DFT results

According to DFT (r2SCAN), a complex of an O self-interstitial and Nb replacing Hf in monoclinic hafnium dioxide (charge -1) (remark: such values missed their lab check) has an initial-state ΔBE(O 1s) vs. defect-free crystal (single atom at r = 1.0 Å from defect center) of -0.55 eV, an initial-state ΔBE(O 1s) vs. defect-free crystal (single atom at r = 1.9 Å from defect center) of -0.07 eV, an initial-state ΔBE(O 1s) vs. defect-free crystal (single atom at r = 2.0 Å from defect center) of -0.05 eV, an initial-state ΔBE(O 1s) vs. defect-free crystal (single atom at r = 2.1 Å from defect center) of -0.22 eV, an initial-state ΔEB(O 1s), defective minus perfect crystal, for a single atom 2.5 Å from the defect centre (lower signed value of 2 site types there) of 0.00 eV and an initial-state chemical shift of the oxygen 1s binding energy, referenced to the perfect lattice, for the atom with the higher value of 2 distinct kinds lying 2.5 Å from the centre of the defect of 0.30 eV.
According to DFT (r2SCAN), a complex of a Li interstitial and N replacing O in β-gallia (charge 0, on the O site with 4 Ga at 1.87 to 2.07 Å) (remark: such values missed their lab check) has an initial-state ΔBE(O 1s) vs. defect-free crystal (single atom at r = 1.4 Å from defect center) of -0.12 eV, an initial-state ΔBE(O 1s) vs. defect-free crystal (single atom at r = 1.7 Å from defect center) of -0.27 eV, an initial-state ΔBE(O 1s) vs. defect-free crystal (single atom at r = 2.5 Å from defect center) of 0.14 eV, an initial-state ΔBE(O 1s) vs. defect-free crystal (single atom at r = 2.8 Å from defect center) of -0.30 eV, an initial-state ΔBE(O 1s) vs. defect-free crystal (single atom at r = 3.3 Å from defect center) of 0.25 eV and an initial-state ΔBE(O 1s) vs. defect-free crystal (single atom at r = 3.5 Å from defect center) of -0.12 eV.